DFT results

[DFT (PBEsol)] CaCN2 (R-3m), -1% biaxial strain in the (0001) plane: directional harmonic mean hole mass ⟨1/mh*⟩⁻¹ = 0.810 m₀, strain-induced change in total energy = 1.149 meV atom⁻¹, mean in-plane normal stress in the tension-positive convention = -1.127 GPa
[r2SCAN meta-GGA] zirconium tungsten silicide (ZrW3Si4) (Cmc21): cell volume per atom = 15 A^3/atom
[r2SCAN meta-GGA] Sc2Ru3Ni3C2 (P-4m2): cell volume per atom = 12 A^3/atom
[revPBE] ordered Mg0.5Cd0.5SnO3 (R3), +3% biaxial strain in the (0001) plane: calculated smallest direct gap = 1.484 eV